NTi$_{3}$V (P2/m) was studied in r²SCAN, where its K$_{0}$ equals 148 GPa.